Within optB86b-vdW on r²SCAN geometries, K on Si's site in RhSi in Pnma (remark: not checked against measurements) is found to have a solution energy of K relative to bulk K and bulk Si of 5.25 eV.
V interstitial in a-W50Si20N30 (relaxed from the largest voids, mean over sites) was studied in r2SCAN meta-GGA (remark: not checked against measurements; a learned potential made the glass; the glass settled further at some sites), where its heat of solution relative to bulk V equals -0.90 eV.
Within RPBE on r²SCAN geometries, a Sn atom occupying an Al lattice site in AlMo3 in Pm-3n (remark: not checked against measurements) is found to have a solution energy of Sn relative to bulk Sn and bulk Al of 1.23 eV.
Within r2SCAN meta-GGA, Ge on Al's site in Ni2Al3 in P-3m1 (the lowest of the inequivalent sites) (remark: not checked against measurements) is found to have a solution energy of Ge relative to bulk Ge and bulk Al of 0.48 eV.
an extra W atom in amorphous GeS2 (charge +4, Fermi level at mid-gap, mean over cells' lowest sites) was studied in r²SCAN+rVV10 on r²SCAN geometries (remark: not checked against measurements; a learned potential made the glass; the guest binds to a flaw of the glass in some cells), where its heat of solution relative to bulk W equals 4.20 eV and its E_sol vs. isolated W atom equals -4.16 eV.
A B interstitial defect in Nb4N3 in I4/mmm (most stable site, B next to 6 Nb, B taken from α-rhombohedral B) was studied in RPBE on rescaled r²SCAN geometries (remark: not checked against measurements), where its solution energy E_sol excluding zero-point energy equals -0.82 eV.
Within r2SCAN meta-GGA, a Ni atom occupying a vanadium lattice site in VN (vanadium mononitride) in P-6m2 (rich limits set by the pure elements or spontaneous vacancies, ignoring other compounds) (remark: not checked against measurements) is found to have a solution energy of Ni under V-rich conditions, relative to bulk Ni of 4.14 eV and a solution energy of Ni under N-rich conditions, relative to bulk Ni of 1.43 eV.
A Ni atom occupying a Zr lattice site in ZrC (zirconium monocarbide) in Fm-3m (rich limits set by the pure elements or spontaneous vacancies, ignoring other compounds) was studied in PBEsol on r²SCAN geometries (remark: not checked against measurements), where its solution energy of Ni under Zr-rich conditions, relative to bulk Ni equals 5.19 eV and its solution energy of Ni under C-rich conditions, relative to bulk Ni equals 4.23 eV.
Within r²SCAN+rVV10 on r²SCAN geometries, an excess W atom dissolved in fluorosilicate glass (SiOF) at 7% F (charge +1, Fermi level at mid-gap, mean over cells' lowest sites) (remark: not checked against measurements; the glass is a bond-switching model) is found to have a heat of solution relative to bulk W of 6.09 eV and an E_sol vs. isolated W atom of -2.27 eV.
Within PBE0-D3(BJ) on r²SCAN+rVV10 geometries, one CO2 molecule in TiSi2O6 in the amorphous state (at one cell's lowest site, centred 3.05 Å from the nearest atom of the undisturbed glass, closest contact O to O 3.04 Å) (remark: not checked against measurements; a learned potential made the glass; for the intact gas, which may also react with the glass) is found to have a dissolution energy (referenced to the free gas, negative if favorable) of -0.47 eV.
Interstitial Li in Mo3Si in Pm-3n was studied in RPBE on r²SCAN geometries (remark: not checked against measurements), where its heat of solution of Li from bulk lithium equals 5.02 eV.
an extra Ni atom in organosilicate glass (SiCOH) whose bridges are one-quarter CH2 (charge 0, mean over cells' lowest sites) was studied in HSE06 on r²SCAN geometries (remark: not checked against measurements; the glass is a bond-switching model), where its E_sol vs. isolated Ni atom equals -0.85 eV.
one Ge atom inserted into a silicon-rich a-SiN:H network containing 13% hydrogen (charge +4, Fermi level at mid-gap, mean over cells' lowest sites) was studied in DD-PBE0 on r²SCAN geometries (remark: not checked against measurements; the glass is a bond-switching model), where its E_sol vs. isolated Ge atom equals 3.49 eV.
A K atom occupying a Nb lattice site in NbC (niobium(IV) carbide) in Fm-3m was studied in RPBE on r²SCAN geometries (remark: not checked against measurements; the ideal crystal is unstable in this method; may not be converged with the cell's size), where its solution energy of K relative to bulk K and bulk Nb equals 7.30 eV.
Within PBEsol on r²SCAN geometries, a Sn atom occupying a N lattice site in Ta4N5 in I4/m (the lowest of the inequivalent sites, rich limits set by the pure elements or spontaneous vacancies, ignoring other compounds) (remark: not checked against measurements) is found to have a solution energy of Sn under Ta-rich conditions, relative to bulk Sn of 4.66 eV and a solution energy of Sn under N-rich conditions, relative to bulk Sn of 6.93 eV.
An In atom occupying a Ru lattice site in RuAl (ruthenium aluminide) in Pm-3m (rich limits set by the pure elements or spontaneous vacancies, ignoring other compounds) was studied in optB86b-vdW on r²SCAN geometries (remark: not checked against measurements), where its solution energy of In under Ru-rich conditions, relative to bulk In equals 1.14 eV and its solution energy of In under Al-rich conditions, relative to bulk In equals -0.12 eV.
one excess Ca atom in hydrogenated a-SiCN at 21 at.% H (charge +2, Fermi level at mid-gap, mean over cells' lowest sites) was studied in r²SCAN+rVV10 on r²SCAN geometries (remark: not checked against measurements; the glass is a bond-switching model; the guest binds to a flaw of the glass in some cells; the glass settled further in some cells), where its heat of solution relative to bulk Ca equals -2.00 eV and its E_sol vs. isolated Ca atom equals -4.23 eV.
Within optB86b-vdW on r²SCAN geometries, a Mo atom occupying a Sc lattice site in AlSc in Pm-3m (rich limits set by the pure elements or spontaneous vacancies, ignoring other compounds) (remark: not checked against measurements) is found to have a solution energy of Mo under Sc-rich conditions, relative to bulk Mo of 1.76 eV and a solution energy of Mo under Al-rich conditions, relative to bulk Mo of 0.81 eV.
Within RPBE on r²SCAN geometries, Li interstitial in a-Ru37Ta37N26 (relaxed from the largest voids, mean over sites) (remark: not checked against measurements; a learned potential made the glass) is found to have a heat of solution relative to bulk Li of -0.11 eV.
A C interstitial defect in Pd2Si (palladium silicide) in P-62m (most stable site, C next to 2 Si and 3 Pd, C taken from CH4 with release of H2) was studied in r²SCAN+rVV10 on rescaled r²SCAN geometries (remark: not checked against measurements), where its solution energy E_sol excluding zero-point energy equals 3.74 eV and its solution energy including r2SCAN zero-point energy equals 3.17 eV.
Within HSE06 on r²SCAN geometries, an Ge atom dissolved interstitially in amorphous SiOCN with 11% H content (charge 0, mean over cells' lowest sites) (remark: not checked against measurements; the glass is a bond-switching model) is found to have an E_sol vs. isolated Ge atom of -2.13 eV.
A La atom occupying a Ni lattice site in Ni2Si (dinickel silicide) in Pnma (the lowest of the inequivalent sites, rich limits set by the pure elements or spontaneous vacancies, ignoring other compounds) was studied in r2SCAN meta-GGA (remark: not checked against measurements), where its solution energy of La under Ni-rich conditions, relative to bulk La equals 4.64 eV and its solution energy of La under Si-rich conditions, relative to bulk La equals 3.85 eV.
Within r²SCAN+rVV10 on r²SCAN geometries, one excess La atom in hydrogenated a-SiCN at 21 at.% H (charge 0, mean over cells' lowest sites) (remark: not checked against measurements; the glass is a bond-switching model; the guest binds to a flaw of the glass in some cells; the glass settled further in some cells) is found to have a heat of solution relative to bulk La of -3.64 eV and an E_sol vs. isolated La atom of -7.85 eV.
An Os atom occupying an Au lattice site in AuAl2 (purple gold) in Fm-3m (rich limits set by the pure elements or spontaneous vacancies, ignoring other compounds) was studied in optB86b-vdW on r²SCAN geometries (remark: not checked against measurements), where its solution energy of Os under Au-rich conditions, relative to bulk Os equals 0.49 eV and its solution energy of Os under Al-rich conditions, relative to bulk Os equals -0.83 eV.
A Pt atom occupying a Hf lattice site in HfC (hafnium monocarbide) in Fm-3m was studied in optB86b-vdW on r²SCAN geometries (remark: not checked against measurements), where its solution energy of Pt relative to bulk Pt and bulk Hf equals 5.09 eV.
An Au atom occupying a N lattice site in AlTi2N in P63/mmc was studied in optB86b-vdW on r²SCAN geometries (remark: not checked against measurements), where its Au impurity formation energy, referenced to bulk Au and N2 equals 9.08 eV.
Within r2SCAN meta-GGA, a Nb interstitial defect in W2C (tungsten semicarbide) in P-31m (remark: not checked against measurements; it pushes an atom of W off its site) is found to have a heat of solution of Nb from bulk niobium of 5.30 eV.
A Hf atom occupying a Ni lattice site in Ni3Si (trinickel silicide) in Pm-3m was studied in r2SCAN meta-GGA (remark: not checked against measurements), where its solution energy of Hf relative to bulk Hf and bulk Ni equals 0.78 eV.
Ir interstitial in a-CaMgSi2O6 (charge -1, Fermi level at mid-gap, mean over cells' lowest sites) was studied in r2SCAN meta-GGA (remark: not checked against measurements; a learned potential made the glass), where its heat of solution relative to bulk Ir equals 4.20 eV and its E_sol vs. isolated Ir atom equals -2.91 eV.
Within r²SCAN on rescaled RPBE geometries, interstitial P in Co in P63/mmc (ferromagnetic, most stable site, P next to 8 Co, P taken from PH3 with release of H2) (remark: not checked against measurements; this functional tends to overestimate metals' moments) is found to have a solution energy E_sol excluding zero-point energy of 2.26 eV and a dissolution energy with RPBE zero-point correction of 2.09 eV.
Within RPBE on r²SCAN geometries, Ta interstitial in a-Ta40W35Si25 (relaxed from the largest voids, mean over sites) (remark: not checked against measurements; a learned potential made the glass; the glass settled further at some sites; an estimate, as the glass settled further at some sites) is found to have a heat of solution relative to bulk Ta of 1.19 eV.
Interstitial Cr in Ta2N in P-31m was studied in RPBE on r²SCAN geometries (remark: not checked against measurements; it pushes an atom of N off its site), where its heat of solution of Cr from bulk chromium equals 6.15 eV.